Simulation summary

Hf2ZrInC in P4/mmm, on the lattice of Hf2TiInC
functional: SCAN
density of states within about 0.2 eV of the Fermi level: 0.478 states/eV per atom